Relaxed structures from a DFT study of CH2C(CH2)NC(CH2)N adsorbed on Ni/Si-terminated NiSi(010) (axes b < a < c)

They can include metastable forms and reference structures, such as a clean host or a free molecule. Learned potentials proposed many of the starting structures, and made any amorphous part.

A slab (C5H6N2Ni40Si40), relaxed in rev-vdW-DF2 with the first 32 atoms held:
93
Lattice="11.2008 0 0 -5.6004 10.3126 0 0 0 22.5" pbc="T T F"
Ni 1.742 0.04 6
Ni 7.342 0.04 6
Si -0.473 0.931 6
Si 5.128 0.931 6
Ni 1.058 2.618 6
Ni 6.659 2.618 6
Si 3.273 3.509 6
Si 8.873 3.509 6
Ni 1.742 5.196 6
Ni 7.343 5.196 6
Si -0.473 6.087 6
Si 5.128 6.087 6
Ni 1.058 7.774 6
Ni 6.659 7.774 6
Si -2.328 8.666 6
Si 3.273 8.666 6
Si 2.328 1.647 7.682
Si 7.928 1.647 7.682
Ni -1.058 2.538 7.682
Ni 4.542 2.538 7.682
Si 0.473 4.225 7.682
Si 6.073 4.225 7.682
Ni -1.742 5.117 7.682
Ni 3.858 5.117 7.682
Si -3.273 6.803 7.682
Si 2.328 6.803 7.682
Ni -1.058 7.695 7.682
Ni 4.542 7.695 7.682
Si 0.473 9.382 7.682
Si 6.073 9.382 7.682
Ni -1.742 10.273 7.682
Ni 3.858 10.273 7.682
Ni 7.387 0.043 9.33
Si 5.218 0.948 9.264
Ni 1.025 2.62 9.341
Si 3.256 3.547 9.32
Si -0.445 6.087 9.328
Ni 6.629 7.794 9.348
Si -2.401 8.651 9.287
Ni 1.701 0.05 9.377
Si -0.492 0.918 9.37
Ni 6.699 2.635 9.387
Si 8.877 3.483 9.377
Ni 1.741 5.212 9.362
Ni 7.338 5.211 9.403
Si 5.13 6.106 9.353
Ni 1.088 7.799 9.393
Si 3.296 8.663 9.364
Ni -1.721 10.295 10.793
Si 2.393 1.691 10.936
Ni 4.548 2.543 10.912
Ni -1.072 7.724 10.887
Si 0.388 4.181 10.996
Si 6.038 4.235 11.043
Ni -1.764 5.127 10.98
Ni 3.896 5.138 11.041
Si 0.448 9.468 11.012
Si 7.904 1.491 11.132
Ni -1.097 2.456 11.119
Si 2.346 6.782 11.061
Si -3.255 6.904 11.061
Ni 4.52 7.693 11.084
Si 6.109 9.319 11.137
Ni 3.921 10.216 11.082
Ni 0.912 7.796 12.449
Ni 1.938 0.136 12.473
Ni 6.56 2.617 12.536
Ni 1.156 2.665 12.495
Ni 1.704 5.163 12.482
Ni 7.36 5.271 12.485
Si 4.984 0.893 12.626
Si 3.267 3.476 12.626
Si 8.688 3.486 12.572
Si -0.427 6.025 12.595
Si 3.003 8.641 12.643
Si -2.187 8.725 12.625
Si 5.261 6.153 12.702
Ni 7.134 0.071 12.809
Si -0.239 0.931 12.776
Ni 6.841 7.909 12.796
N 3.811 8.735 14.237
N 10.227 0.696 14.272
C 4.573 6.468 14.465
C 3.661 10.164 14.51
H 3.503 6.261 14.593
C 4.884 7.935 14.568
C 7.907 0.205 14.786
C 6.181 8.357 14.854
H -4.821 9.416 15.016
H 7.755 1.242 15.094
H 5.163 5.884 15.187
H 1.687 9.775 15.3
H 6.834 7.65 15.374

A slab (C5H6N2Ni40Si40), relaxed in rev-vdW-DF2 with the first 32 atoms held:
93
Lattice="11.2008 0 0 -5.6004 10.3126 0 0 0 22.5" pbc="T T F"
Ni 1.742 0.04 6
Ni 7.342 0.04 6
Si -0.473 0.931 6
Si 5.128 0.931 6
Ni 1.058 2.618 6
Ni 6.659 2.618 6
Si 3.273 3.509 6
Si 8.873 3.509 6
Ni 1.742 5.196 6
Ni 7.343 5.196 6
Si -0.473 6.087 6
Si 5.128 6.087 6
Ni 1.058 7.774 6
Ni 6.659 7.774 6
Si -2.328 8.666 6
Si 3.273 8.666 6
Si 2.328 1.647 7.682
Si 7.928 1.647 7.682
Ni -1.058 2.538 7.682
Ni 4.542 2.538 7.682
Si 0.473 4.225 7.682
Si 6.073 4.225 7.682
Ni -1.742 5.117 7.682
Ni 3.858 5.117 7.682
Si -3.273 6.803 7.682
Si 2.328 6.803 7.682
Ni -1.058 7.695 7.682
Ni 4.542 7.695 7.682
Si 0.473 9.382 7.682
Si 6.073 9.382 7.682
Ni -1.742 10.273 7.682
Ni 3.858 10.273 7.682
Ni 7.333 0.038 9.33
Si -0.375 0.901 9.273
Si 5.14 0.955 9.311
Si 8.796 3.605 9.29
Ni 1.769 5.205 9.348
Si 3.239 8.608 9.314
Ni 1.78 0.022 9.358
Ni 1.105 2.619 9.379
Ni 6.619 2.644 9.36
Si 3.285 3.489 9.381
Ni 7.306 5.268 9.431
Si -0.486 6.135 9.35
Si 5.11 6.08 9.376
Ni 1.054 7.784 9.367
Ni 6.669 7.795 9.395
Si -2.325 8.624 9.385
Ni -1.075 2.565 10.738
Ni 3.874 10.238 10.788
Si 8.02 1.667 10.916
Si 0.421 4.279 10.924
Ni -1.639 10.248 10.904
Ni -1.734 5.237 11.043
Ni 4.534 7.682 10.986
Ni 4.457 2.471 11.138
Si 6.014 4.162 11.06
Ni 3.87 5.043 11.107
Si 2.333 6.765 11.07
Ni -1.085 7.724 11.122
Si 0.582 9.34 11.072
Si 6.052 9.434 11.105
Si 2.19 1.444 11.162
Si -3.309 7.027 11.27
Ni 0.754 2.674 12.448
Ni 7.647 0.096 12.531
Si 5.484 0.938 12.526
Ni 6.866 2.675 12.547
Ni 1.773 5.093 12.544
Ni 7.383 5.186 12.474
Si 9.022 3.49 12.61
Si 10.225 1.069 12.663
Si 5.228 6.013 12.662
Ni 1.011 7.766 12.697
Si 3.269 8.511 12.694
Si 2.989 3.171 12.821
Si -0.311 5.845 12.778
Ni 6.326 7.938 12.848
Ni 1.141 0.232 12.916
Si -1.081 8.57 13.251
N 4.428 0.032 13.656
C 3.35 0.626 14.241
C 3.387 2.104 14.464
N -3.388 10.266 14.552
C -2.191 8.071 14.701
C -3.447 8.884 14.661
H 4.378 2.409 14.837
H -2.411 6.996 14.754
C 6.507 8.268 14.881
H 5.666 8.914 15.146
H 2.608 2.384 15.188
H 6.513 7.271 15.322
H -1.602 8.356 15.596

A slab (C5H6N2Ni40Si40), relaxed in rev-vdW-DF2 with the first 32 atoms held:
93
Lattice="11.2008 0 0 -5.6004 10.3126 0 0 0 22.5" pbc="T T F"
Ni 1.742 0.04 6
Ni 7.342 0.04 6
Si -0.473 0.931 6
Si 5.128 0.931 6
Ni 1.058 2.618 6
Ni 6.659 2.618 6
Si 3.273 3.509 6
Si 8.873 3.509 6
Ni 1.742 5.196 6
Ni 7.343 5.196 6
Si -0.473 6.087 6
Si 5.128 6.087 6
Ni 1.058 7.774 6
Ni 6.659 7.774 6
Si -2.328 8.666 6
Si 3.273 8.666 6
Si 2.328 1.647 7.682
Si 7.928 1.647 7.682
Ni -1.058 2.538 7.682
Ni 4.542 2.538 7.682
Si 0.473 4.225 7.682
Si 6.073 4.225 7.682
Ni -1.742 5.117 7.682
Ni 3.858 5.117 7.682
Si -3.273 6.803 7.682
Si 2.328 6.803 7.682
Ni -1.058 7.695 7.682
Ni 4.542 7.695 7.682
Si 0.473 9.382 7.682
Si 6.073 9.382 7.682
Ni -1.742 10.273 7.682
Ni 3.858 10.273 7.682
Si 5.146 0.987 9.333
Si 8.819 3.471 9.318
Ni 1.779 5.194 9.336
Si -0.387 6.089 9.265
Ni 6.62 7.771 9.319
Si -2.382 8.703 9.288
Si 3.265 8.682 9.334
Ni 1.721 0.067 9.379
Ni 7.366 0.068 9.383
Si -0.483 0.902 9.387
Ni 1.068 2.634 9.394
Ni 6.653 2.644 9.381
Si 3.306 3.531 9.38
Ni 7.313 5.198 9.383
Si 5.118 6.032 9.367
Ni 1.094 7.792 9.368
Ni -1.736 5.134 10.805
Ni -1.075 7.704 10.844
Ni 3.887 0.004 10.947
Si -3.206 6.875 10.93
Ni 4.497 7.63 10.935
Ni -1.09 2.528 10.959
Si 0.448 4.298 11.031
Si 6.056 9.283 11.046
Si 0.436 9.391 10.968
Si 2.358 1.678 11.053
Si 7.929 1.656 11.135
Ni 4.528 2.581 11.101
Si 2.296 6.671 11.091
Ni 3.878 10.189 11.149
Si 6.113 4.222 11.15
Ni 3.951 5.098 11.17
Ni 1.813 0.021 12.489
Ni 0.933 2.655 12.467
Ni 7.539 5.353 12.498
Ni 0.88 7.787 12.478
Ni 1.752 10.276 12.546
Si -0.33 0.854 12.635
Si 5.312 0.902 12.562
Si 8.924 3.561 12.608
Si -0.634 6.048 12.61
Ni -4.245 7.875 12.607
Si 3.013 3.503 12.718
Si 3.102 8.448 12.702
Si -2.093 8.712 12.702
Ni 6.726 2.748 12.791
Ni 1.554 5.281 12.799
Si 5.367 6.295 12.869
N 4.062 7.374 13.772
N 4.723 5.377 14.347
C 3.612 6.231 14.386
C 3.69 3.16 14.516
C 4.868 4.033 14.637
H 3.943 2.099 14.658
C 2.268 5.943 14.716
C 6.16 3.526 14.776
H 1.664 6.829 14.933
H 6.952 4.238 15.016
H 6.262 2.533 15.221
H 2.868 3.419 15.194
H 2.073 5.118 15.404

A slab (C5H6N2Ni40Si40), relaxed in rev-vdW-DF2 with the first 32 atoms held:
93
Lattice="11.2008 0 0 -5.6004 10.3126 0 0 0 22.5" pbc="T T F"
Ni 1.742 0.04 6
Ni 7.342 0.04 6
Si -0.473 0.931 6
Si 5.128 0.931 6
Ni 1.058 2.618 6
Ni 6.659 2.618 6
Si 3.273 3.509 6
Si 8.873 3.509 6
Ni 1.742 5.196 6
Ni 7.343 5.196 6
Si -0.473 6.087 6
Si 5.128 6.087 6
Ni 1.058 7.774 6
Ni 6.659 7.774 6
Si -2.328 8.666 6
Si 3.273 8.666 6
Si 2.328 1.647 7.682
Si 7.928 1.647 7.682
Ni -1.058 2.538 7.682
Ni 4.542 2.538 7.682
Si 0.473 4.225 7.682
Si 6.073 4.225 7.682
Ni -1.742 5.117 7.682
Ni 3.858 5.117 7.682
Si -3.273 6.803 7.682
Si 2.328 6.803 7.682
Ni -1.058 7.695 7.682
Ni 4.542 7.695 7.682
Si 0.473 9.382 7.682
Si 6.073 9.382 7.682
Ni -1.742 10.273 7.682
Ni 3.858 10.273 7.682
Ni 6.648 2.613 9.341
Si 3.205 3.534 9.262
Si 8.793 3.464 9.288
Ni 1.771 5.234 9.32
Si -0.375 6.136 9.257
Si 5.136 6.082 9.348
Si -2.342 8.756 9.333
Ni 1.705 0.056 9.382
Ni 7.368 0.06 9.414
Si 5.135 0.904 9.363
Si 10.699 0.859 9.376
Ni 1.05 2.613 9.36
Ni 7.309 5.193 9.383
Ni 1.113 7.82 9.412
Ni 6.627 7.793 9.352
Si 3.305 8.662 9.392
Ni -1.699 5.122 10.737
Ni -1.047 2.52 10.833
Ni 4.461 2.57 10.828
Si -3.18 6.843 10.915
Ni -1.068 7.758 10.882
Si 0.451 4.303 10.986
Ni 3.925 5.066 11.012
Si 2.299 1.628 11.057
Si 7.994 1.711 11.149
Si 2.321 6.685 11.121
Ni 4.494 7.603 11.128
Si 5.999 9.319 11.062
Si 0.482 9.445 11.059
Ni 3.992 0.089 11.237
Si 6.193 4.004 11.173
Ni 3.819 10.187 11.188
Ni 7.649 5.229 12.428
Ni 1.736 0.022 12.519
Ni 0.851 2.673 12.486
Si 2.989 3.491 12.502
Ni 0.865 7.756 12.454
Ni 6.796 7.778 12.518
Si -0.642 6.026 12.603
Si 5.474 5.98 12.574
Si -2.319 8.645 12.621
Ni 7.266 0.124 12.664
Si -0.398 0.842 12.691
Si -1.855 3.607 12.698
Si 5.232 1.587 12.767
Ni 1.576 5.237 12.785
Si 3.014 8.453 12.804
Ni 7.177 2.802 12.998
N 4.163 2.958 13.738
N 4.687 5.326 14.109
C 4.959 3.913 14.274
C 3.52 5.993 14.458
C 3.59 7.505 14.454
H 4.611 7.833 14.708
C 6.256 3.587 14.752
C 2.34 5.33 14.817
H 2.397 4.282 15.121
H 6.818 4.405 15.205
H 2.901 7.873 15.23
H 6.342 2.63 15.282
H 1.57 5.919 15.319

A slab (C5H6N2Ni40Si40), relaxed in rev-vdW-DF2 with the first 32 atoms held:
93
Lattice="11.2008 0 0 -5.6004 10.3126 0 0 0 22.5" pbc="T T F"
Ni 1.742 0.04 6
Ni 7.342 0.04 6
Si -0.473 0.931 6
Si 5.128 0.931 6
Ni 1.058 2.618 6
Ni 6.659 2.618 6
Si 3.273 3.509 6
Si 8.873 3.509 6
Ni 1.742 5.196 6
Ni 7.343 5.196 6
Si -0.473 6.087 6
Si 5.128 6.087 6
Ni 1.058 7.774 6
Ni 6.659 7.774 6
Si -2.328 8.666 6
Si 3.273 8.666 6
Si 2.328 1.647 7.682
Si 7.928 1.647 7.682
Ni -1.058 2.538 7.682
Ni 4.542 2.538 7.682
Si 0.473 4.225 7.682
Si 6.073 4.225 7.682
Ni -1.742 5.117 7.682
Ni 3.858 5.117 7.682
Si -3.273 6.803 7.682
Si 2.328 6.803 7.682
Ni -1.058 7.695 7.682
Ni 4.542 7.695 7.682
Si 0.473 9.382 7.682
Si 6.073 9.382 7.682
Ni -1.742 10.273 7.682
Ni 3.858 10.273 7.682
Ni 1.743 0.044 9.34
Si 8.862 3.491 9.341
Si -0.46 6.108 9.334
Si 5.169 6.133 9.31
Ni 1.065 7.801 9.344
Ni 7.36 0.045 9.364
Si -0.482 0.898 9.377
Si 5.122 0.974 9.364
Ni 1.043 2.617 9.362
Ni 6.66 2.623 9.365
Si 3.248 3.478 9.358
Ni 1.728 5.211 9.355
Ni 7.338 5.194 9.381
Ni 6.667 7.805 9.36
Si -2.316 8.679 9.354
Si 3.305 8.686 9.386
Ni 3.851 5.143 10.857
Si 2.307 1.625 11.025
Si 7.966 1.599 11.037
Ni -1.045 2.495 11.019
Si 0.399 4.225 11.009
Si 6.009 4.198 11.023
Ni -1.757 5.084 10.961
Si -3.217 6.829 10.997
Si 2.339 6.877 11.04
Ni -1.068 7.708 11.047
Si 0.466 9.377 11.016
Ni -1.727 10.306 11.007
Ni 4.548 7.683 11.089
Si -5.095 9.382 11.074
Ni 4.45 2.576 11.171
Ni 3.94 10.25 11.176
Ni 7.408 5.187 12.44
Ni 6.659 2.618 12.529
Ni 1.599 5.287 12.47
Ni 7.337 0.044 12.575
Ni 1.78 0.09 12.62
Ni 1.194 2.729 12.584
Si 8.793 3.424 12.637
Si 5.32 6.012 12.591
Ni 6.736 7.793 12.555
Si 5.208 0.885 12.662
Si -0.31 1.018 12.742
Si -0.572 6.086 12.65
Ni 0.998 7.879 12.651
Si -2.36 8.667 12.688
Si 3.318 3.882 12.784
Si 3.217 8.597 12.768
N 4.132 5.342 13.777
C 3.271 6.27 14.308
N 1.981 5.907 14.399
C 3.754 7.668 14.483
C -0.448 5.968 14.564
H 4.848 7.718 14.59
C 0.867 6.726 14.655
C 0.783 8.109 14.83
H -0.339 4.924 14.891
H -0.208 8.512 15.047
H -1.259 6.457 15.118
H 1.602 8.752 15.128
H 3.29 8.168 15.34
